First-principles data

When InSeF (P63mc) is calculated with SCAN, the energy of formation is -1.47 eV/atom.
When Au$_3$Br$_6$CsNa$_2$ (C2/m) is calculated with r2SCAN+SOC, the energy of formation is -1.03 eV/atom.
We ran optPBE-vdW on Si$_4$Ta$_3$ (I4/mmm) and found that its energy of formation is -0.24 eV/atom.
When Ir$_2$O$_8$RuV (Immm) is calculated with LDA (remark: doubtful: it includes the strain energy of another functional's geometry), the energy of formation is -1.70 eV/atom.
When Ta4C2PS (P-6m2) is calculated with HSE06 (remark: doubtful: it includes the strain energy of another functional's geometry), the energy of formation is -0.86 eV/atom.
We ran PET-OMat-S (machine-learned potential) on CrTi$_5$ (P4/mmm) and found that its energy of formation is 0.06 eV/atom.
When Zn2Sn2Se3Te (Cm) is calculated with r2SCAN, the energy of formation is -0.45 eV/atom.
We ran LDA on SrZnSbH (P3m1) and found that its energy of formation is -0.71 eV/atom.
When Rb2NaP (P63/mmc) is calculated with SevenNet-l3i5 (machine-learned potential), the energy of formation is -0.24 eV/atom.
When Ba2MgCaSe4 (P2/m) is calculated with PBEsol, the energy of formation is -1.79 eV/atom.
We ran r2SCAN on Al$_2$CLa$_6$O (Fm$\bar{3}$m) and found that its energy of formation is -0.95 eV/atom.
When CaSe$_2$SnSr$_2$Te$_2$ (P2/m) is calculated with PET-MAD-S 1.6 (machine-learned potential), the energy of formation is -1.66 eV/atom.
When In$_2$O$_5$Zn$_2$ (R3m) is calculated with SCAN+rVV10 (remark: doubtful: it includes the strain energy of another functional's geometry), the energy of formation is -1.71 eV/atom.
We ran r2SCAN+SOC on Ag3Sc2InSe6 (C2/m) and found that its energy of formation is -0.95 eV/atom.
When Cr$_3$Ir$_2$NiZr$_6$ (Cmmm) is calculated with TM (remark: doubtful: it includes the strain energy of another functional's geometry), the energy of formation is -0.27 eV/atom.
We ran r2SCAN on InTi$_3$Zn$_2$ (P4/mmm) and found that its energy of formation is -0.22 eV/atom.
When Cu2VTe2S2 (Cmm2) is calculated with HSE06+D3(BJ), the energy of formation is -0.35 eV/atom.
When KAlSi (P-6m2) is calculated with r2SCAN+D4, the energy of formation is -0.07 eV/atom.
When Ga$_2$In$_2$SSe$_2$Te (Cm) is calculated with LDA (remark: doubtful: it includes the strain energy of another functional's geometry), the energy of formation is -0.45 eV/atom.
We ran HSE06 on Ga3In2N4Sb (Imm2) and found that its energy of formation is -0.09 eV/atom.
When NV$_2$Zr (P4/nmm) is calculated with r2SCAN, the energy of formation is -0.97 eV/atom.
When BrCaO (C2/m) is calculated with MACE-MPA-0+D3(BJ) (machine-learned potential), the energy of formation is -2.32 eV/atom.
When AgGaP$_2$SSe$_5$ (P1) is calculated with LDA, the energy of formation is -0.22 eV/atom.
We ran LDA on Zr2PdCu3In2 (P-4m2) (remark: doubtful: it includes the strain energy of another functional's geometry) and found that its energy of formation is -0.41 eV/atom.